DFT results

1. Hf4CuGa3 [Pmm2, #25]: DFT (r2SCAN) resistivity–mean free path product along the worst axis 25.3 ×10⁻¹⁶ Ω m²
2. La2Rh3 [Fdd2]: DFT (r2SCAN) plasma frequency 2.09 eV, √⟨v_F²⟩ 1.88 ×10⁵ m/s, λ × ρ_0 22.6 ×10⁻¹⁶ Ω m², minimum plasma frequency 1.62 eV, largest principal plasma frequency 2.38 eV, best-axis ρλ 16.7 ×10⁻¹⁶ Ω m²
3. Pd14InTe [P4/mmm, #123]: DFT (r2SCAN) mean atomic volume 15.6 Å³ per atom
4. Na6PtF12 [P-1]: r²SCAN shifted to the HSE06 gap index of refraction at 589 nm for light polarized 33° from the c-axis 1.49, n(589 nm) at 37° from the a axis 1.69, refractive index at 589 nm in a direction 34° from the b axis 3.19
5. ZrTi3C2Sb2 [P3m1]: DFT (r2SCAN) resistivity–mean free path product along the worst axis 20.9 ×10⁻¹⁶ Ω m²
6. SrScIrO6 [P312, #149]: DFT (r2SCAN) mean atomic volume 14.3 Å³ per atom
7. Sc2SiAs [Cmcm, #63]: DFT (r2SCAN) G-modulus 62.0 GPa, elastic modulus 153 GPa, Poisson ratio (ν) 0.23, theoretical density 4.12 g/cm^3, bulk modulus B 94.4 GPa, universal anisotropy index A^U 0.60
8. GdWN3 [P21/m]: DFT (r2SCAN) electric field gradient V_zz at Gd -14.7 ×10²¹ V/m², (V_xx − V_yy)/V_zz at the Gd site 0.67, magnitude of C_Q(Gd) 451 MHz, highest zero-field quadrupole resonance frequency of the Gd nuclei 242 MHz, electric field gradient V_zz at W -14.6 ×10²¹ V/m², (V_xx − V_yy)/V_zz at the W site 0.54
9. V(PO4)(OH) [C2/c, #15]: hybrid DFT (HSE06) calculated minimum direct band gap 2.83 eV
10. Rb2CaHfTe4 [P2/m, #10]: r²SCAN+rVV10 shifted to the HSE06 gap calculated blueshift of the absorption onset from the bandgap 0.10 eV, threshold energy for direct absorption of 10 per micrometer 2.45 eV, 589 nm absorption coefficient due to k-conserving transitions 0.94 per μm, ideal solar cell efficiency η (thickness L = 0.5 μm, direct absorption) 24.6 %
11. double perovskite LiNd2OsO6: DFT (r2SCAN) Weiss constant θ without 4f-electron moments -119 K
12. LaAsO4 [I41/amd]: DFT (r2SCAN) rate of change of the band gap with pressure 38.3 meV/GPa, calculated V(dE_g/dV) -4.35 eV, calculated change in the smallest direct energy gap per unit volumetric strain -5.16 eV, bulk modulus B 113 GPa